Computed values

| formula | system | theory | remark | out-of-plane IR intensity per cell [km/mol] |
|---|---|---|---|---|
| α-cristobalite SiO2(101) with 4.9 single silanols per nm² | band of the bend of OH bonded to Si (mixed with the Si-O stretch of OH bonded to Si; motion of the slab's own bonds; the lower in wavenumber of 2 such; one mode per cell) at the reacting site before the step O-SiMe3* + AlCl3 → O-AlCl2* + SiMe3Cl (earlier: SiMe3(NMe2) binds at O-H and loses NMe2 as HNMe2), 1.6 nm² cell | PBEsol | not checked against measurements | 5.0 |